Task: estimate the PBEsol result for monoclinic AlGaO3 (C2/m).
Answer: ΔH_mix relative to Ga2O3 (C2/m) and Al2O3 (C2/m) 24.61 meV/atom